Calculated properties

## InGaZnO4 (amorphous, quench rate = 3 K/ps), In atom (neighbours O at 2.07, 2.11, 2.12, 2.16 and 2.19 Å; nearest metal Zn at 2.97 Å; 4.34 Å from the defect) at an O vacancy (charge +1; the missing O was bonded to 1 In, 1 Ga and 2 Zn; nearest metals Ga at 1.6 Å, In at 2.1 Å, Zn at 2.5 Å, Zn at 2.5 Å and Zn at 3.7 Å)
r2SCAN results
remark: a learned potential made the glass; this form is never the stable one in HSE06
atomic s spin population ρ_s in the PAW sphere: 0.003 electrons
l = 1 projected spin population in the atom's PAW augmentation sphere: 0.002 electrons
spin-up minus spin-down d occupation in the atom's PAW sphere: 0.001 electrons